RuAl2 (space group Cmcm) by GGA-PBEsol → density of electronic states g(E) within roughly 0.2 eV on either side of the Fermi level 0.370 states/eV per atom, polycrystalline shear modulus in the Voigt-Reuss-Hill approximation 95.80 GPa, E_Hill 243.1 GPa, relative energy vs. the Fddd polymorph 87.02 meV/atom, ν (Hill average) 0.269, longitudinal wave speed c_L in a polycrystal 6.959 km/s
F6InPd (space group P-1, no. 2) by r²SCAN → cell parameter a 5.033 Å, b lattice parameter 5.088 Å, unit cell dimension c 5.578 Å, mass density 5.121 g/cm3, average nearest-neighbor distance ⟨d_NN⟩ 1.995 Å, shortest center-to-vertex distance in the Pd coordination polyhedron 1.966 Å
Fe2CrCSn (space group P4/mmm), +2% biaxial strain in the (001) plane by PBEsol+DMFT → largest lasting magnetic moment of any d shell in the paramagnetic regime 1.082 Bohr magnetons, largest instantaneous d-shell magnetic moment 2.140 Bohr magnetons, QP mass enhancement 2.612
Ca2Ga3GeN4Sr2 (space group Pm, no. 6), on the lattice of Sr2Ca2Si3GeN4 by LDA → calculated bandgap 0.0 eV
spinel CdIn2S4 by r²SCAN → harmonic mean of the directional hole effective masses 0.961 m0 [lab value: hole mass 0.3 m_e]
Ga2STe (space group P63mc, no. 186) by DD-RSH-CAM → calculated bandgap 1.6 eV
Ge4SeTe3 (space group Pmc21), +1.5% biaxial strain in the (001) plane by HSE06 → calculated bandgap 0.8 eV
Cu3Mo2Ni3 (space group P-6m2, no. 187) by PET-OMat-S (machine-learned potential) → c44 56.45 GPa, ν (Hill average) 0.365, longitudinal wave speed c_L in a polycrystal 5.340 km/s, transverse elastic wave velocity in the polycrystal 2.460 km/s, Θ_D (elastic) 356.6 K
AlB2InN4 (space group I-42m, no. 121) by GGA-PBEsol → K_0 241 GPa
Hg2Pb2Se5Sn (space group I4mm, no. 107) by PET-OMat-S (machine-learned potential) → volume 28 Å³ per atom
SbTlF6 (space group R-3) by r²SCAN (remark: doubtful) → harmonic mean of the directional hole effective masses 8.125 m0
Sb8Se9 (space group R-3m, no. 166), +2% biaxial strain in the (0001) plane, other dimensions held by rev-vdW-DF2 → total energy per atom referenced to zero strain 7.123 meV/atom, average of the two in-plane principal stresses (tension taken as positive) 2.036 GPa